| compound | space group | case | functional | remark | result |
|---|---|---|---|---|---|
| ZrV2C | Cmcm | on the lattice of NbV2C | r2SCAN+SOC | - | DOS near E$_F$ (about ±0.2 eV) 0.672 states/eV per atom |
| Cr2SiMoC4 | P3m1 | - | mBEEF | - | DOS near E$_F$ (about ±0.2 eV) 0.387 states/eV per atom; spin polarization near E$_F$ 40.55 %; maximum local spin moment 2.324 Bohr magnetons |
| rhombohedral In$_2$Au | R$\bar{3}$m, no. 166 | - | DFT (PBEsol) | - | DOS near E$_F$ (about ±0.2 eV) 0.407 states/eV per atom; average Fermi velocity 11.96 10⁵ m/s |
| cubic LaMg$_3$ | Fm$\bar{3}$m, no. 225 | - | r2SCAN meta-GGA | - | DOS near E$_F$ (about ±0.2 eV) 0.453 states/eV per atom; average Fermi velocity 6.137 10⁵ m/s; intraband plasma frequency ω$_p$ (isotropic average) 4.145 eV; direction-averaged resistivity scaling figure of merit (ρ$_{0λ}$) 17.45 10⁻¹⁶ Ω m² |
| tetragonal Co$_2$LuGe$_2$ | I4/mmm, no. 139 | under uniaxial strain of +3% in the [001] direction, other dimensions fixed | HISS | - | DOS near E$_F$ (about ±0.2 eV) 0.201 states/eV per atom; strain energy E$_s$ 10.88 meV per atom; uniaxial tensile stress (negative in compression) 7.470 GPa |
| TaCu3 | P-6m2 | - | MS2 | - | DOS near E$_F$ (about ±0.2 eV) 0.505 states/eV per atom; average Fermi velocity 5.557 10⁵ m/s |
| trigonal AlB$_3$P$_2$As$_2$ | P3m1, no. 156 | under biaxial strain of -1% in the (0001) plane | WC+SOC | - | DOS near E$_F$ (about ±0.2 eV) 0.191 states/eV per atom |
| trigonal Al$_2$AuNi | P3m1, no. 156 | - | r2SCAN meta-GGA | - | DOS near E$_F$ (about ±0.2 eV) 0.403 states/eV per atom; average Fermi velocity 6.256 10⁵ m/s; intraband plasma frequency ω$_p$ (isotropic average) 6.359 eV; bare in-plane plasma frequency ω$_p$,ab 6.150 eV; Drude plasma energy ħω_p along the c axis 6.756 eV; direction-averaged resistivity scaling figure of merit (ρ$_{0λ}$) 10.03 10⁻¹⁶ Ω m² |
| cubic AlPtRhMn | F$\bar{4}$3m, no. 216 | - | AM05+SOC | - | DOS near E$_F$ (about ±0.2 eV) 0.510 states/eV per atom; maximum local spin moment 3.670 Bohr magnetons; max. abs. orbital moment on a single atom 0.038 Bohr magnetons |
| orthorhombic Al$_5$WTi$_2$ | Pmm2, no. 25 | - | DFT (PBEsol) | - | DOS near E$_F$ (about ±0.2 eV) 0.572 states/eV per atom; Hill-averaged shear modulus G$_H$ 74.77 GPa; VRH Young's modulus 188.6 GPa; Poisson's ratio from the Hill-averaged bulk and shear moduli 0.261; v$_L$ (polycrystal) 6.432 km/s; polycrystalline transverse sound velocity 3.656 km/s |
| trigonal GeSiC | P3m1, no. 156 | under an applied pressure of 3 GPa | r2SCAN meta-GGA | - | DOS near E$_F$ (about ±0.2 eV) 0.173 states/eV per atom |
| TiNbCoSi2 | I-4m2 | at 7.5 GPa | WC | - | DOS near E$_F$ (about ±0.2 eV) 0.877 states/eV per atom; spin polarization near E$_F$ 7.42 %; maximum local spin moment 1.014 Bohr magnetons |
| trigonal GaZn$_2$Y$_3$ | P$\bar{3}$m1, no. 164 | - | DFT (PBEsol) | - | DOS near E$_F$ (about ±0.2 eV) 0.918 states/eV per atom; Hill-averaged shear modulus G$_H$ 39.12 GPa; VRH Young's modulus 98.83 GPa; c$_{11}$ 133.0 GPa; c$_{12}$ 43.86 GPa; c$_{13}$ 32.81 GPa |
| LaCuSi | P63/mmc | - | TM | - | DOS near E$_F$ (about ±0.2 eV) 0.591 states/eV per atom |
| ZnZr2Ti | P4/mmm | - | DFT-LDA | doubtful: it relaxed to a cell whose proportions differ from the given one's by over 8% | DOS near E$_F$ (about ±0.2 eV) 1.007 states/eV per atom; average Fermi velocity 2.851 10⁵ m/s |
| hexagonal TiS | P$\bar{6}$m2, no. 187 | sheared by +1.5% between the [1$\bar{1}$00] and [0001] axes | r2SCAN+D3(BJ)-ATM | - | DOS near E$_F$ (about ±0.2 eV) 0.160 states/eV per atom; average Fermi velocity 2.420 10⁵ m/s; strain energy E$_s$ 1.554 meV per atom; τ$_{shear}$ 2.268 GPa |